{"compound": "tantalum silicide TaSi", "space_group": "Immm, no. 71", "system": "temperature: 1600", "method": "PET-MAD", "thermal expansion anisotropy (α_max − α_min along the cell axes) from 300 K to 1600 K in MD with a universal potential [ppm/°C]": 24.8}
{"compound": "FeSi17N24", "space_group": "Pm, no. 6", "system": "temperature: 1600", "method": "PET-OMat", "thermal expansion anisotropy (α_max − α_min along the cell axes) from 300 K to 1600 K in MD with a universal potential [ppm/°C]": 1.0}